DFT results

[PBE+U] rutile cobalt difluoride (remark: not the ground state): theoretical energy gap = 3.78 eV